DFT results

Crystal; Symmetry; System; Method; Remark; Result
Sc4SbTe3; I4/mmm; (100) surface, 11.6 Å film; DFT (LDA); -; average DOS within approximately ±0.2 eV of the Fermi level 0.723 states/eV per atom
Sc5CoGa4; P4/mmm; (110) surface, 6.8 Å film; DFT (PBEsol); -; "average DOS within approximately ±0.2 eV of the Fermi level 0.902 states/eV per atom; largest on-site spin moment 0.338 Bohr magnetons"
ordered CaMg0.5Zn1.5; R-3m; neutral interstitial calcium (Ca_{i}), 24 atoms per supercell, pure elements as reference; hybrid DFT (HSE06); doubtful: it includes the strain energy of another functional's geometry; ΔE_f 2.56 eV
Cu3AsS4; Pmn21; P substituting for S (site 2 of 3), 1 in 16; DFT (LDA); doubtful: it includes the strain energy of another functional's geometry; substitutional energy 0.98 eV